Within DFT (r2SCAN), Ga2Sn3Sr (space group Pmn2_1, #31) is found to have a formation energy of -0.4 eV per atom.
Li2Mg3Mo6N12V (space group P-31m, #162) was studied in DFT (r2SCAN), where its density equals 6.50 g/cm³, its energy above competing phases equals 2 meV/atom, its cohesive energy equals 5.35 eV/atom and its states at Fermi level equals 0.05 per eV per atom.